bare Ru(0001), inhibitor layer of 1,3-diisopropylimidazol-2-ylidene (bound by IiPr → C9H15N2* + ½ H2), 1.57 nm² cell | RPBE//r2SCAN+rVV10 (remark: r2SCAN+rVV10 missed its lab check on layers' densities and losses) | saturation coverage (until sites run out or further molecules gain over 2.0 eV less than the first) 1.3 molecules per nm²